First-principles data

Formula	System	Theory	Remark	Molecular adsorption energy (negative if bound) [eV]
a-SiO<sub>2</sub> (4.1 OH/nm²)	HfCl4 adsorbed on a full inhibitor layer of trimethoxy(phenyl)silane (bound by SiPh(OMe)3 + H* → SiC8H11O2* + CH4O; 2.1 per nm²), less one molecule per cell,, lateral cell area: 1.45 nm²	optB88-vdW//r2SCAN+rVV10	not checked against measurements; one patch of a glass that a learned potential made; the reference layer relaxed to a lower form; the slab has a lower form	-1.46